Simulation summary

SnPtS$_{2}$Se$_{2}$ in C2/m, 2D sheet, 1L by LDA → ionization potential 5.62 eV